| formula | system | functional | remark | vacuum level at the polarization's positive face minus that at its negative face [eV] |
|---|---|---|---|---|
| substrate-free HfO₂ film with a thickness of 10 cation layers, cut parallel to the (111) plane of the polar Pca21 crystal | polar axis: c, cell area: 45 Å², adsorbed H₂O: 4 per face, H⁺ moved from positive to negative face: 1 | r2SCAN on r2SCAN+rVV10 geometries | not checked against measurements; some molecules are loosely bound and turn easily; sensitive to the arrangement of H | 1.32 |